Calculated properties

GGA-PBEsol gives Rb2NaInI3Cl (Pm, No. 6) (remark: doubtful: the cell and its end members may not have kept one structure) a ΔE_mix vs. P2/m Rb2NaInI4 and P2/m Rb2NaInCl4 of 17.39 meV atom⁻¹.